Simulation summary

formula	space group	case	theory	remark	work function [eV]
Co₂Pt₄CuAl(010) surface	Cm, No. 8	4.1 Å film	DFT (PBEsol)	-	5.02
TaMo(100) surface	C2/m, No. 12	11.9 Å film	HSE06 hybrid DFT	-	3.87
MnPt₃(0001) surface	P6₃/mmc, No. 194	11.2 Å film	GAM	-	4.99
CaMgAuIn	C2/m	(110) surface, 12.4 Å film	HSE12s+SOC	-	3.87
Ti₂NSb(11-20) surface	P6₃/mmc, No. 194	8.0 Å film	DFT (PBEsol)	-	3.92
NbRh	-	(001) thin film, about 11 Å thick, with V for the outermost Nb	HISS	doubtful	4.03
Sr₃Al₂Ge₂(010) surface	Immm, No. 71	12.0 Å film	r2SCAN meta-GGA	-	3.40
Ir₆Al₂B(111) surface	Fm-3m, No. 225	18.1 Å film	r2SCAN meta-GGA	-	5.38
TaIr₅(100) surface	Cmmm, No. 65	7.7 Å film	DFT (PBEsol)	-	5.18
Co₂AsTe₂	P6₃/mmc, No. 194	two-dimensional structure, 3 layers	r²SCAN+D3(BJ)	-	4.77
Ti₂RuRh(110) surface	Fm-3m, No. 225	8.6 Å film	DFT (PBEsol)	-	4.52
Sr₂TaO₄(100) surface	I4/mmm, No. 139	4.0 Å film	r²SCAN+D3(BJ)-ATM	-	2.63
Mn₂Fe₂Co(010) surface	Fmmm, No. 69	7.9 Å film	r2SCAN meta-GGA	doubtful	4.23
Rb₃O₄F(100) surface	I4/mmm, No. 139	10.1 Å film	DFT (PBEsol)	-	3.62
WReSe₄	Pmmn, No. 59	two-dimensional structure, 2 layers	rVV10	-	4.35
Ag₂In(101) surface	I4₁/amd, No. 141	8.2 Å film	DFT (PBEsol)	-	4.33
VCuAl	-	(001) thin film, about 8 Å thick, with Au for the outermost Cu	optB86b-vdW	-	5.10
ZrTi₂Te₆	P-31m, No. 162	two-dimensional structure, 1 layer	rev-vdW-DF2	-	5.05
Ti₂WCu₄Al(010) surface	P2₁/m, No. 11	5.0 Å film	DFT (PBEsol)	-	3.86
TiAu₃Zn₂(110) surface	P4/mmm, No. 123	4.3 Å film	WC	-	4.32
WRuCu2Al6	Amm2	(010) surface, 8.5 Å film	HISS+SOC	-	4.52
V3Al	Fm-3m	(110) surface, 4.2 Å film	DFT (PBEsol)	-	4.46
Sc₃SiSe	-	(100) thin film, about 15 Å thick (on the ordered crystal's own axes)	DFT (PBEsol)	-	3.14
RhPt	-	(10-11) film, about 9 Å thick ({533} on the underlying cubic axes), with Ni for the outermost Pt	DFT (PBEsol)	-	5.09